compound, symmetry, case, theory, remark, result
hexagonal Ir3Mn, P63/mmc, -, PBEsol, not the ground state, DOS near EF (about ±0.2 eV) 0.976 states/eV per atom; spin polarisation near the Fermi level 46.32 %; maximum atom-resolved spin moment 1.947 Bohr magnetons
monoclinic SnInAu, Cm, (001) plane strained biaxially by +2%, PBEsol, -, DOS near EF (about ±0.2 eV) 0.331 states/eV per atom; strain energy 5.560 meV atom⁻¹; average in-plane stress (tensile positive) 1.834 GPa
trigonal MoHfCN, P3m1, -, r2SCAN, doubtful: it includes the strain energy of another functional's geometry, E_form -0.74 eV/atom
monoclinic MnNaK3O4, C2/c, -, r2SCAN, -, magnetization M 0.00 Bohr magnetons per atom